formula	symmetry	case	functional	largest shift of a host atom [Å]
AlSb (aluminum antimonide)	-	neutral Al self-interstitial (Al_i), 32-atom cell	GGA-PBE	0.097
MgGeN2 (magnesium germanium nitride)	P3m1	neutral vacancy on the N sublattice (VN) (next to 1 Ge), 36-atom cell	GGA-PBEsol	0.112
Mg2Si (magnesium silicide)	Fm-3m	neutral Si self-interstitial (Si_i), 24-atom cell	GGA-PBEsol	0.075
CeLaCl6	P-6	neutral Kr interstitial (Kr_i), 24-atom cell	GGA-PBEsol	0.334
NiSi (nickel monosilicide)	Pmmn	neutral O interstitial (O_i), 32-atom cell	r²SCAN	0.477
Mo2CB	R-3m	neutral C interstitial, 28-atom cell	DFT-LDA	1.794
HfSiSe (hafnium silicon selenide)	P4/nmm	neutral H interstitial (H_i), 24-atom cell	GGA-PBE	0.157
Na3As (sodium arsenide)	P6_3/mmc	neutral H interstitial (H_i), 24-atom cell	GGA-PBEsol	0.680
BiTeCl (bismuth tellurochloride)	P6_3mc	neutral Li interstitial (Li_i), under -1% of biaxial strain in the (0001) plane (on the ordered crystal's own axes), 24-atom cell	PBE+D3(BJ)	0.182
CuBa2O2Se	P4/mmm	neutral Ba self-interstitial (Ba_i), 24-atom cell	GGA-PBE	2.794
ordered Sc0.8Al0.2N	C2/m	neutral N self-interstitial (N_i), 30-atom cell	GGA-PBEsol	0.854
ordered GaTe0.75Se0.25	P3m1	neutral Li interstitial (Li_i), under +2.25% of biaxial strain in the (0001) plane, 32-atom cell	PBE+D3(BJ)	0.096
SnSi4C3Ge2	Cm	neutral Ge self-interstitial (Ge_i), 30-atom cell	GGA-PBE	2.040
Ti2PtAu	P4/mmm	neutral H interstitial, 32-atom cell	GGA-PBEsol	0.110
C11b tungsten disilicide	-	neutral N interstitial (N_i), under -1.2% of biaxial strain in the (001) plane, 27-atom cell	GGA-PBEsol	0.218
hexagonal tantalum diboride	-	neutral N interstitial (N_i), under +0.75% of biaxial strain in the (0001) plane, 24-atom cell	GGA-PBE	0.298
ordered Sn0.2Si0.8C	R3m	neutral Sn self-interstitial (Sn_i), 30-atom cell	GGA-PBE	1.490
InSi2TaO8	I-4m2	neutral vacancy on the O sublattice (VO) (2-fold site), 36-atom cell	GGA-PBE	0.194
LaAlO3 (lanthanum aluminate)	Imma	neutral O self-interstitial (O_i), 40-atom cell	GGA-PBEsol	0.841
Ti2PbBaO6	I4mm	neutral Ti self-interstitial (Ti_i), 30-atom cell	GGA-PBEsol	0.506
PbGe7	Pmm2	neutral Li interstitial (Li_i), 32-atom cell	r²SCAN	0.095
anti-rutile dititanium nitride	-	neutral H interstitial (H_i), 24-atom cell	GGA-PBEsol	0.020
SnHfSr2O6	I4/m	neutral vacancy on the O sublattice (VO) (4-fold site), 30-atom cell	GGA-PBEsol	0.318
Ti2BSn	P6_3/mmc	neutral Ti self-interstitial (Ti_i), 32-atom cell	GGA-PBEsol	0.764